Simulation summary

DFT-HSE06 gives the point defect C$_{\mathrm{i}}$ in 4H-CSi (4H polytype, charge +1, spin 1/2, about C1 symmetry, nucleus: C with 4 Si at 1.84 to 1.89 Å, 2.79 Å from the atom with the most spin) an A$_{iso}$(¹³C) of 21.4 MHz, a dipolar ¹³C hyperfine coupling constant T (A∥ = a$_{iso}$ + 2T) of 3.72 MHz, a spin-up minus spin-down electron count in the atom's Voronoi cell of 0.036 electrons, a s-orbital spin population in the atom's PAW sphere of 0.003 electrons and a N$_p$↑ − N$_p$↓ in the atom's PAW sphere of 0.018 electrons.

r²SCAN on HSE06 geometries gives the O$_{\mathrm{C}}$-V$_{\mathrm{C}}$ associate in cubic diamond (C) (charge -2, spin 1, about Cs symmetry, nucleus: C with 4 C at 1.54 to 1.55 Å, 5.14 Å from the atom with the most spin, mean of 2 alike) (remark: in a test radical the isotropic part was over 25% off the all-electron value) an A$_{iso}$(¹³C) of 14.9 MHz and a dipolar ¹³C hyperfine coupling constant T (A∥ = a$_{iso}$ + 2T) of 1.82 MHz.